{"compound": "amorphous gallium zinc oxide with an atomic Ga:Zn ratio of 5:1", "system": "O atom (neighbours Ga at 1.87 Å (which has 4 O), Ga at 1.91 Å (4 O), Ga at 1.93 Å (4 O); 1.81 Å from the defect) at an O vacancy (charge +2; the missing O was bonded to 2 Ga and 2 Zn; nearest metals Ga at 2.2 Å, Ga at 2.4 Å, Zn at 2.5 Å, Zn at 2.7 Å and Ga at 3.0 Å), 1 eV broadening, energy scale calibrated to ZnO's measured peak", "method": "LAK with a full core hole on r2SCAN geometries", "remark": "not checked against measurements; a learned potential made the glass; includes a lasting rearrangement of the glass", "X-ray absorption cross-section σ at O K-edge peak 1 of 2 [Mb]": 1.54, "O K-edge XAS peak cross-section (peak 2 of 2) [Mb]": 0.91}
{"compound": "amorphous indium gallium oxide with an atomic In:Ga ratio of 3:1", "system": "O atom (neighbours In at 2.06 Å (which has 5 O), In at 2.09 Å (4 O), In at 2.14 Å (6 O); 3.53 Å from the defect) at an O vacancy (charge +2; the missing O was bonded to 3 In; nearest metals In at 2.5 Å, In at 2.6 Å, In at 2.9 Å, Ga at 3.1 Å and In at 3.2 Å), 1 eV broadening, energy scale calibrated to ZnO's measured peak", "method": "LAK with a full core hole on r2SCAN geometries", "remark": "not checked against measurements; a learned potential made the glass; includes a lasting rearrangement of the glass", "X-ray absorption cross-section σ at O K-edge peak 1 of 5 [Mb]": 0.91, "O K-edge XAS peak cross-section (peak 2 of 5) [Mb]": 0.61, "O K-edge XANES intensity at the top of peak 3 of 5 (as a cross section) [Mb]": 0.49, "O K-edge absorption cross section at the 4th of 5 peaks [Mb]": 0.40, "O K-edge absorption cross section at the 5th of 5 peaks [Mb]": 0.44}
{"compound": "amorphous In-Ga-Zn oxide (In:Ga:Zn = 3:2:1)", "system": "O atom (of a hydroxyl; neighbours Ga at 1.87 Å (which has 4 O), In at 2.07 Å (6 O); H at 1.019 Å; 1.02 Å from the defect) at interstitial H (charge +1; as a hydroxyl; nearest metals Ga at 2.4 Å, In at 2.6 Å, In at 2.9 Å, In at 2.9 Å and In at 3.1 Å), 1 eV broadening, energy scale calibrated to ZnO's measured peak", "method": "r2SCAN with a full core hole", "remark": "not checked against measurements; a learned potential made the glass; includes a lasting rearrangement of the glass", "X-ray absorption cross-section σ at O K-edge peak 1 of 2 [Mb]": 0.75, "O K-edge XAS peak cross-section (peak 2 of 2) [Mb]": 1.29}
{"compound": "amorphous In-Zn oxide (In:Zn = 1:5)", "system": "O atom (neighbours Zn at 1.89 Å (which has 3 O), Zn at 1.94 Å (3 O), Zn at 1.99 Å (4 O), In at 2.23 Å (6 O); 3.45 Å from the defect) at an O vacancy (charge +2; the missing O was bonded to 4 Zn; nearest metals Zn at 2.1 Å, Zn at 2.5 Å, Zn at 2.6 Å, Zn at 2.7 Å and Zn at 3.7 Å), 1 eV broadening, energy scale calibrated to ZnO's measured peak", "method": "LAK with a full core hole on r2SCAN geometries", "remark": "not checked against measurements; a learned potential made the glass; includes a lasting rearrangement of the glass", "X-ray absorption cross-section σ at O K-edge peak 1 of 3 [Mb]": 0.93, "O K-edge XAS peak cross-section (peak 2 of 3) [Mb]": 0.92, "O K-edge XANES intensity at the top of peak 3 of 3 (as a cross section) [Mb]": 0.53}
{"compound": "amorphous In-Ga oxide (In:Ga = 2:1)", "system": "O atom (neighbours In at 2.08 Å (which has 5 O), In at 2.18 Å (6 O), In at 2.18 Å (6 O), In at 2.25 Å (6 O)), defect-free, quenched sample 4, 1 eV broadening, energy scale calibrated to ZnO's measured peak", "method": "LAK with a full core hole on r2SCAN geometries", "remark": "not checked against measurements; a learned potential made the glass", "X-ray absorption cross-section σ at O K-edge peak 1 of 2 [Mb]": 1.10, "O K-edge XAS peak cross-section (peak 2 of 2) [Mb]": 0.94}
{"compound": "amorphous indium gallium oxide with an atomic In:Ga ratio of 1:1", "system": "O atom (neighbours Ga at 1.84 Å (which has 4 O), Ga at 2.08 Å (5 O), Ga at 2.18 Å (5 O), In at 2.23 Å (6 O)), defect-free, quenched sample 8, 1 eV broadening, energy scale calibrated to ZnO's measured peak", "method": "r2SCAN with a full core hole", "remark": "not checked against measurements; a learned potential made the glass", "X-ray absorption cross-section σ at O K-edge peak 1 of 2 [Mb]": 1.07, "O K-edge XAS peak cross-section (peak 2 of 2) [Mb]": 1.01}
{"compound": "amorphous gallium zinc oxide with an atomic Ga:Zn ratio of 1:5", "system": "O atom (of a hydroxyl; neighbours Zn at 2.01 Å (which has 4 O), Zn at 2.01 Å (4 O), Zn at 2.04 Å (4 O); H at 0.977 Å; 0.98 Å from the defect) at interstitial H (charge +1; as a hydroxyl; nearest metals Zn at 2.4 Å, Zn at 2.5 Å, Zn at 2.6 Å, Zn at 2.6 Å and Ga at 2.8 Å), 1 eV broadening, energy scale calibrated to ZnO's measured peak", "method": "r2SCAN with a full core hole", "remark": "not checked against measurements; a learned potential made the glass", "O K-edge XANES peak cross-section (only peak) [Mb]": 1.70}
{"compound": "amorphous multicomponent oxide with In, Ga and Zn cations in a mole ratio of 3:1:1", "system": "O atom (neighbours Zn at 1.89 Å (which has 4 O), In at 2.19 Å (6 O), In at 2.21 Å (5 O), In at 2.27 Å (5 O); 3.0 Å from the defect) at an O vacancy (charge 0; the missing O was bonded to 3 In and 1 Zn; nearest metals In at 2.0 Å, In at 2.1 Å, Zn at 2.5 Å, In at 2.7 Å and Zn at 2.9 Å), 1 eV broadening, energy scale calibrated to ZnO's measured peak", "method": "r2SCAN with a full core hole", "remark": "not checked against measurements; a learned potential made the glass; it may ionize in a larger cell", "X-ray absorption cross-section σ at O K-edge peak 1 of 2 [Mb]": 0.90, "O K-edge XAS peak cross-section (peak 2 of 2) [Mb]": 0.81}
{"compound": "amorphous InGaZnO4", "system": "O atom (neighbours Ga at 1.87 Å (which has 4 O), In at 2.09 Å (6 O), In at 2.22 Å (6 O)), defect-free, quenched sample 8, 1 eV broadening, energy scale calibrated to ZnO's measured peak", "method": "r2SCAN with a full core hole", "remark": "not checked against measurements; a learned potential made the glass", "X-ray absorption cross-section σ at O K-edge peak 1 of 3 [Mb]": 0.76, "O K-edge XAS peak cross-section (peak 2 of 3) [Mb]": 1.06, "O K-edge XANES intensity at the top of peak 3 of 3 (as a cross section) [Mb]": 0.41}
{"compound": "amorphous multicomponent oxide with In, Ga and Zn cations in a mole ratio of 3:1:2", "system": "O atom (neighbours Zn at 1.87 Å (which has 4 O), Ga at 1.97 Å (5 O), In at 2.13 Å (6 O), In at 2.34 Å (7 O)), defect-free, quenched sample 6, 1 eV broadening, energy scale calibrated to ZnO's measured peak", "method": "r2SCAN with a full core hole", "remark": "not checked against measurements; a learned potential made the glass", "X-ray absorption cross-section σ at O K-edge peak 1 of 2 [Mb]": 1.40, "O K-edge XAS peak cross-section (peak 2 of 2) [Mb]": 0.53}
{"compound": "amorphous In-Zn oxide (In:Zn = 1:1)", "system": "O atom (of a hydroxyl; neighbours In at 2.08 Å (which has 5 O), In at 2.32 Å (6 O), In at 2.39 Å (6 O); H at 1.013 Å; 1.01 Å from the defect) at interstitial H (charge +1; as a hydroxyl; nearest metals Zn at 2.5 Å, In at 2.6 Å, In at 2.6 Å, In at 2.7 Å and In at 3.1 Å), 1 eV broadening, energy scale calibrated to ZnO's measured peak", "method": "r2SCAN with a full core hole", "remark": "not checked against measurements; a learned potential made the glass; includes a lasting rearrangement of the glass", "X-ray absorption cross-section σ at O K-edge peak 1 of 3 [Mb]": 0.82, "O K-edge XAS peak cross-section (peak 2 of 3) [Mb]": 1.15, "O K-edge XANES intensity at the top of peak 3 of 3 (as a cross section) [Mb]": 0.90}
{"compound": "amorphous gallium zinc oxide with an atomic Ga:Zn ratio of 2:1", "system": "O atom (neighbours Ga at 1.86 Å (which has 4 O), Ga at 1.90 Å (5 O), Ga at 2.04 Å (5 O); 3.81 Å from the defect) at an O vacancy (charge 0; the missing O was bonded to 3 Ga; nearest metals Ga at 1.4 Å, Ga at 1.6 Å, Ga at 2.3 Å, Zn at 3.2 Å and Ga at 3.3 Å), 1 eV broadening, energy scale calibrated to ZnO's measured peak", "method": "r2SCAN with a full core hole", "remark": "not checked against measurements; a learned potential made the glass", "X-ray absorption cross-section σ at O K-edge peak 1 of 3 [Mb]": 1.13, "O K-edge XAS peak cross-section (peak 2 of 3) [Mb]": 0.69, "O K-edge XANES intensity at the top of peak 3 of 3 (as a cross section) [Mb]": 0.37}
{"compound": "amorphous multicomponent oxide with In, Ga and Zn cations in a mole ratio of 2:1:2", "system": "O atom (neighbours Ga at 1.89 Å (which has 5 O), Zn at 2.07 Å (3 O), Zn at 2.07 Å (4 O), Zn at 2.12 Å (5 O), Zn at 2.32 Å (4 O); 3.16 Å from the defect) at an O vacancy (charge 0; the missing O was bonded to 1 Ga and 3 Zn; nearest metals Zn at 1.2 Å, Ga at 1.9 Å, Zn at 2.3 Å, Zn at 2.6 Å and Zn at 3.6 Å), 1 eV broadening, energy scale calibrated to ZnO's measured peak", "method": "r2SCAN with a full core hole", "remark": "not checked against measurements; a learned potential made the glass", "X-ray absorption cross-section σ at O K-edge peak 1 of 2 [Mb]": 1.34, "O K-edge XAS peak cross-section (peak 2 of 2) [Mb]": 0.76}
{"compound": "amorphous indium gallium oxide with an atomic In:Ga ratio of 1:5", "system": "O atom (neighbours Ga at 1.93 Å (which has 4 O), Ga at 1.96 Å (4 O), Ga at 2.00 Å (5 O); 1.98 Å from the defect) at an O vacancy (charge +2; the missing O was bonded to 3 Ga; nearest metals Ga at 1.8 Å, Ga at 2.0 Å, Ga at 2.3 Å, Ga at 2.5 Å and Ga at 3.2 Å), 1 eV broadening, energy scale calibrated to ZnO's measured peak", "method": "r2SCAN with half a core hole", "remark": "not checked against measurements; a learned potential made the glass; includes a lasting rearrangement of the glass", "O K-edge XANES peak cross-section (only peak) [Mb]": 1.41}
{"compound": "amorphous multicomponent oxide with In, Ga and Zn cations in a mole ratio of 2:1:3", "system": "mean spectrum of 8 random O atoms, defect-free, quenched sample 2, 1 eV broadening, energy scale calibrated to ZnO's measured peak", "method": "r2SCAN with half a core hole", "remark": "not checked against measurements; a learned potential made the glass", "X-ray absorption cross-section σ at O K-edge peak 1 of 2 [Mb]": 1.00, "O K-edge XAS peak cross-section (peak 2 of 2) [Mb]": 0.99}
{"compound": "amorphous multicomponent oxide with In, Ga and Zn cations in a mole ratio of 5:1:3", "system": "O atom (neighbours Zn at 1.90 Å (which has 4 O), In at 2.07 Å (5 O), In at 2.11 Å (5 O); 2.89 Å from the defect) at an O vacancy (charge +2; the missing O was bonded to 3 In and 1 Zn; nearest metals Zn at 2.1 Å, In at 2.5 Å, In at 2.6 Å, In at 2.8 Å and Zn at 3.1 Å), 1 eV broadening, energy scale calibrated to ZnO's measured peak", "method": "r2SCAN with a full core hole", "remark": "not checked against measurements; a learned potential made the glass; includes a lasting rearrangement of the glass", "X-ray absorption cross-section σ at O K-edge peak 1 of 6 [Mb]": 0.62, "O K-edge XAS peak cross-section (peak 2 of 6) [Mb]": 0.85, "O K-edge XANES intensity at the top of peak 3 of 6 (as a cross section) [Mb]": 0.61, "O K-edge absorption cross section at the 4th of 6 peaks [Mb]": 0.61, "O K-edge absorption cross section at the 5th of 6 peaks [Mb]": 0.60, "O K-edge absorption cross section at the 6th of 6 peaks [Mb]": 0.48}
{"compound": "amorphous In-Zn oxide (In:Zn = 5:1)", "system": "O atom (neighbours In at 2.04 Å (which has 5 O), In at 2.12 Å (5 O), In at 2.27 Å (6 O), Zn at 2.35 Å (5 O); 2.58 Å from the defect) at an O vacancy (charge +2; the missing O was bonded to 3 In and 1 Zn; nearest metals Zn at 2.1 Å, In at 2.4 Å, In at 2.5 Å, In at 2.6 Å and In at 3.1 Å), 1 eV broadening, energy scale calibrated to ZnO's measured peak", "method": "r2SCAN with half a core hole", "remark": "not checked against measurements; a learned potential made the glass", "X-ray absorption cross-section σ at O K-edge peak 1 of 3 [Mb]": 1.27, "O K-edge XAS peak cross-section (peak 2 of 3) [Mb]": 0.87, "O K-edge XANES intensity at the top of peak 3 of 3 (as a cross section) [Mb]": 0.80}
{"compound": "amorphous indium zinc oxide with an atomic In:Zn ratio of 1:2", "system": "O atom (neighbours Zn at 1.95 Å (which has 4 O), Zn at 2.00 Å (4 O), In at 2.10 Å (5 O), Zn at 2.45 Å (3 O); 3.34 Å from the defect) at an O vacancy (charge 0; the missing O was bonded to 1 In and 2 Zn; nearest metals Zn at 1.6 Å, Zn at 1.6 Å, In at 1.9 Å, Zn at 3.3 Å and Zn at 3.4 Å), 1 eV broadening, energy scale calibrated to ZnO's measured peak", "method": "LAK with a full core hole on r2SCAN geometries", "remark": "not checked against measurements; a learned potential made the glass", "X-ray absorption cross-section σ at O K-edge peak 1 of 2 [Mb]": 0.96, "O K-edge XAS peak cross-section (peak 2 of 2) [Mb]": 0.97}
{"compound": "amorphous multicomponent oxide with In, Ga and Zn cations in a mole ratio of 1:4:1", "system": "O atom (neighbours Ga at 1.84 Å (which has 4 O), Ga at 1.87 Å (4 O), Ga at 2.04 Å (6 O)), defect-free, quenched sample 3, 1 eV broadening, energy scale calibrated to ZnO's measured peak", "method": "LAK with a full core hole on r2SCAN geometries", "remark": "not checked against measurements; a learned potential made the glass", "X-ray absorption cross-section σ at O K-edge peak 1 of 2 [Mb]": 1.32, "O K-edge XAS peak cross-section (peak 2 of 2) [Mb]": 0.77}
{"compound": "amorphous multicomponent oxide with In, Ga and Zn cations in a mole ratio of 1:1:2", "system": "O atom (neighbours Ga at 1.91 Å (which has 4 O), Ga at 1.98 Å (4 O), In at 2.19 Å (5 O), In at 2.26 Å (6 O); 2.0 Å from the defect) at an O vacancy (charge +2; the missing O was bonded to 1 In and 2 Ga; nearest metals Ga at 1.8 Å, In at 2.4 Å, Ga at 2.7 Å, Ga at 3.2 Å and In at 3.6 Å), 1 eV broadening, energy scale calibrated to ZnO's measured peak", "method": "r2SCAN with half a core hole", "remark": "not checked against measurements; a learned potential made the glass", "X-ray absorption cross-section σ at O K-edge peak 1 of 4 [Mb]": 1.50, "O K-edge XAS peak cross-section (peak 2 of 4) [Mb]": 0.98, "O K-edge XANES intensity at the top of peak 3 of 4 (as a cross section) [Mb]": 0.69, "O K-edge absorption cross section at the 4th of 4 peaks [Mb]": 0.46}
{"compound": "amorphous multicomponent oxide with In, Ga and Zn cations in a mole ratio of 2:1:1", "system": "O atom (neighbours Ga at 1.84 Å (which has 5 O), Zn at 1.87 Å (4 O), Zn at 1.89 Å (4 O)), defect-free, quenched sample 6, 1 eV broadening, energy scale calibrated to ZnO's measured peak", "method": "r2SCAN with a full core hole", "remark": "not checked against measurements; a learned potential made the glass", "X-ray absorption cross-section σ at O K-edge peak 1 of 3 [Mb]": 1.22, "O K-edge XAS peak cross-section (peak 2 of 3) [Mb]": 0.87, "O K-edge XANES intensity at the top of peak 3 of 3 (as a cross section) [Mb]": 0.53}
{"compound": "amorphous gallium zinc oxide with an atomic Ga:Zn ratio of 1:1", "system": "O atom (neighbours Ga at 1.88 Å (which has 4 O), Zn at 1.94 Å (4 O), Zn at 1.95 Å (4 O), Ga at 2.32 Å (5 O)), defect-free, quenched sample 5, 1 eV broadening, energy scale calibrated to ZnO's measured peak", "method": "LAK with a full core hole on r2SCAN geometries", "remark": "not checked against measurements; a learned potential made the glass", "X-ray absorption cross-section σ at O K-edge peak 1 of 4 [Mb]": 1.34, "O K-edge XAS peak cross-section (peak 2 of 4) [Mb]": 0.64, "O K-edge XANES intensity at the top of peak 3 of 4 (as a cross section) [Mb]": 0.54, "O K-edge absorption cross section at the 4th of 4 peaks [Mb]": 0.63}
{"compound": "amorphous In-Ga-Zn oxide (In:Ga:Zn = 1:3:6)", "system": "O atom (neighbours Ga at 1.79 Å (which has 4 O), Zn at 1.91 Å (4 O), Zn at 1.94 Å (4 O)), defect-free, quenched sample 6, 1 eV broadening, energy scale calibrated to ZnO's measured peak", "method": "r2SCAN with half a core hole", "remark": "not checked against measurements; a learned potential made the glass", "O K-edge XANES peak cross-section (only peak) [Mb]": 1.33}
{"compound": "amorphous In-Ga oxide (In:Ga = 1:2)", "system": "O atom (neighbours Ga at 1.85 Å (which has 4 O), In at 2.10 Å (5 O), In at 2.16 Å (5 O)), defect-free, quenched sample 5, 1 eV broadening, energy scale calibrated to ZnO's measured peak", "method": "LAK with a full core hole on r2SCAN geometries", "remark": "not checked against measurements; a learned potential made the glass", "X-ray absorption cross-section σ at O K-edge peak 1 of 3 [Mb]": 1.25, "O K-edge XAS peak cross-section (peak 2 of 3) [Mb]": 0.87, "O K-edge XANES intensity at the top of peak 3 of 3 (as a cross section) [Mb]": 0.39}